Simulation summary

Compound; Method; ΔrH(298 K) [kJ/mol]
gas-phase insertion pathway from SiH3N(CH3)2 + SiF2 to CH3N(CH3)SiH2SiHF2; CCSD(T)//ωB97X-D3(BJ); -118.1